Simulation summary

compound; system; functional; remark; isotropic part of the ²⁹Si hyperfine tensor [MHz]; ²⁹Si anisotropic HFCC A_aniso (A∥ = A_iso + 2A_aniso) [MHz]
c-Si; B–Zn defect pair (B_Si–Zn_Si), charge 0, spin 1/2, about Cs symmetry, nucleus: Si with 4 Si at 2.36 to 2.37 Å, 3.81 Å from the atom with the most spin, mean of 2 alike, the higher in isotropic coupling's size of 2 such; hybrid DFT (HSE06); "the ground state is unsure; probably depends on the cell's size; the isotropic part lacks core polarization"; -9.36; -4.53